Calculated properties

With PBEsol, we obtain for InSnO3Br (Pmmm) (+1.6% biaxial strain in the (001) plane) (remark: doubtful) a D(E) averaged from about 0.2 eV below to about 0.2 eV above EF of 0.146 states/eV per atom.
With PBEsol, we obtain for MoB2 (P63/mmc) a D(E) averaged from about 0.2 eV below to about 0.2 eV above EF of 0.207 states/eV per atom.